| Crystal | Space group | System | Method | Remark | Result |
|---|---|---|---|---|---|
| P42/nmc tetragonal ZrO2 containing 6.25% scandium and 3.12% tungsten on the metal sites | - | no applied stress, one SQS realization with cell contents Zr29Sc2WO64 | DFT-PBEsol | the same calculation in r2SCAN+rVV10 missed its lab check; the cell is held, and may deform if free | ⟨ε^S⟩, static relative permittivity 51.5; smallest principal component of the clamped static dielectric tensor 21.4; intermediate principal component of the static permittivity tensor (clamped) 60.0; largest principal static relative permittivity ε^S 73.0 |
| ordered Mg0.125Zn0.875Se | F-43m, #216 | point defect Rh_Zn, at the 4b lattice site of an ordered alloy, with 4 selenium neighbours averaging 2.47 Å from the site, atoms exchanged with the pure elemental phases | DFT-HSE06 | a hybrid suits this metal reservoir poorly; not checked against measurements | E_form (EF at midgap) 1.99 eV; q minimizing the formation energy E_f(q) at EF = Eg/2 above the VBM 0.00 e; defect formation energy ΔHD,q (q = +1, EF = EV) 1.70 eV; defect formation energy ΔHD,q (q = 0, EF = EV) 1.99 eV; defect formation energy ΔHD,q (q = -1, EF = EV) 4.03 eV |
| HfO2/SiO2 on (001) Si0.75Ge0.25 coherently strained to silicon | - | Si atom (bonded to 3 Si at 2.34 to 2.42 Å; 2.3 Å from the defect's centre; 3.1 Å into the Si0.75Ge0.25 from the Si0.75Ge0.25/SiO2 interface at the channel's upper face) at a Si vacancy (charge -1; spin moment 1 μB; 1.7 Å into the Si0.75Ge0.25 from the Si0.75Ge0.25/SiO2 interface at the channel's upper face) in a stack | DFT-HSE06 | one small model of the interface; the alloy is an ordered stand-in; atoms move off their sites | Si IAO charge (ground state) -0.09 e |
| an O vacancy near the interface of SiO2 on the polar faces of 4H-SiC | - | 5.6 Å into the amorphous SiO2 from interface 2, the C face, (000-1), of 4H-SiC against SiO2, total charge 0, reaction: Si-Si + H2O → Si-OH + H-Si | r2SCAN+rVV10 + transition-state theory with a kT/h prefactor | one path at one site in one model; an end point may not be fully relaxed; not checked against measurements | base-10 logarithm of the zero-point-corrected forward rate in s⁻¹ at 125 °C -8.9; base-10 logarithm of the zero-point-corrected forward rate in s⁻¹ at 400 °C 0.3; log10 k_−1 (k_−1 in s⁻¹, reverse step, ZPE-corrected) at 125 °C -26.2; log10 k_−1 (k_−1 in s⁻¹, reverse step, ZPE-corrected) at 400 °C -10.0 |
| Rh | Fm-3m, #225 | Pt_Rh at the 1/2⟨110⟩ edge dislocation, b = 1/2⟨110⟩, line direction ⟨112⟩, slip plane (111), defect spacing of 9.3 Å along the line | DFT-PBEsol | - | distance between Pt and its closest neighboring atom in the bulk 2.69 angstrom; Lowdin charge of Pt, bulk 0.30 e |
| C on O's site near the interface of amorphous SiO2 on amorphous InGaZnO4 (model 2) | - | 1.7 Å into the amorphous SiO2 from interface 1 | DFT-HSE06 | one site in one model; shallow levels aren't counted; includes a wider rearrangement of the stack; a more oxidized form may be more stable | energetically favored charge state with the Fermi level at the top of the valence band of amorphous InGaZnO4 4 e |
| adsorbate-free θ-phase TaN(0001) with Ta as the top layer | - | ordered monolayer of the carboxylic acid C7H6O2 (R-COOH → RCOO* + ½ H2, R = phenyl), packing density 4.48 molecules/nm², 2 per supercell | r2SCAN+rVV10 on rev-vdW-DF2 geometries | not checked against measurements | bare-surface work function Φ0 5.24 eV |
| the gas-phase protolysis SiHCl(OCH3)2 + CH3OH → SiH(OCH3)3 + HCl | - | - | transition-state theory with Eckart tunneling on r2SCAN-D4//ωB97X-D3(BJ) | the same calculation in ωB97M-V missed its lab check on rates | log10 of the high-pressure-limit rate constant (cm³ molecule⁻¹ s⁻¹) at 100 °C -21.8; log10 of the high-pressure-limit rate constant (cm³ molecule⁻¹ s⁻¹) at 200 °C -20.4; log10 of the high-pressure-limit rate constant (cm³ molecule⁻¹ s⁻¹) at 300 °C -19.4; log10 of the high-pressure-limit rate constant (cm³ molecule⁻¹ s⁻¹) at 400 °C -18.7 |